Simulation summary

| compound | symmetry | method | cell volume per atom [Å3/atom] |
|---|---|---|---|
| PbSnS$_2$ | R$\bar{3}$m, No. 166 | r2SCAN | 25.6 |